DFT results

Task: estimate the r²SCAN+U result for a neutral vacant Ni site (Va_Ni) in Mn2 Ni11 O13 [P-1, no. 2] (nickel-rich environment).
Answer: formation energy 1.67 eV

Q: What does r²SCAN give for Mg1 O1 [P-6m2, no. 187]?
A: The formation energy is -2.89 eV/atom.
Experiment gives Mg1 O1 (periclase, Fm-3m) a formation enthalpy of -143.84 kcal/mol, or -3.1188 eV/atom.

Q: What does r²SCAN give for Cu3 O9 Re2 [P21/m, no. 11]?
A: The volume is 14.5 Å³/atom.

Task: estimate the r²SCAN result for bixbyite-type Al2O3.
Answer: bulk modulus 235 GPa
As measured, Al2O3 (phase not stated) has a bulk modulus of 250 GPa (298 K, adiabatic).

Task: estimate the r²SCAN result for C2 N1 Ti3 [Immm, no. 71].
Answer: shear modulus 214 GPa and Young's modulus 511 GPa

Task: estimate the a learned potential, on a structure that the potential relaxed and DFT didn't result for N1 Pt1 Re2 [P63/mmc, no. 194].
Answer: volume by a learned potential, on a structure that it relaxed and DFT didn't 12.22 Å³ per atom, formation energy by a learned potential, on a structure that it relaxed and DFT didn't 0.172 eV per atom and energy above rivals by a learned potential, on a structure that it relaxed and DFT didn't 341 meV per atom

Task: estimate the r²SCAN+rVV10 result for Ag2 Cl8 Mg1 Sn2 [Pnn2, no. 34].
Answer: bulk modulus 18 GPa

Q: What does r²SCAN give for As1 Ge1 Zr1 [P4/nmm, no. 129]?
A: The magnetic moment is 0.00 μB/atom.